Calculations on CuAu-type In0.5Ga0.5P with LDA yield a Θ_D (elastic) of 358.8 K.